DFT results

compound, theory, remark, 600 K thermal conductivity by the Allen-Feldman (AF) method [W/m·K]
"a-TiO₂–ZrO₂–SiO₂ (48 mol% TiO₂, 29 mol% ZrO₂, 23 mol% SiO₂)", r2SCAN+rVV10, a learned potential made the glass; this method failed its lab check; its conductivities tend to be low, 1.13